Computed values

Crystal, Space group, System, Theory, Result
Sr2SnTiO6, Fm-3m, at 15 GPa, GGA-PBEsol, lattice constant a 7.766 Å; density 6.210 g/cm³; mean distance to the nearest neighbour 2.074 Å; shortest distance from Sr to its first shell of neighbours 2.746 Å; longest distance from Sr to its first shell of neighbours 2.746 Å; change in volume -7.176 %
ZrTiN2, P4/mmm, -1.6% biaxial strain in the (001) plane, GGA-PBEsol, calculated band gap 0.0 eV